First-principles data

We ran r²SCAN+rVV10 on the reaction BH3(g) → BH2* + H* (dissociative adsorption) at two top atoms that surface each other across a trough (bare Si and bare Si) on otherwise H-saturated Si(110) (1.25 nm² supercell) (remark: this method missed its lab check on barriers; no saddle was found) and found that its barrier height with respect to the start of the path is 0.00 eV.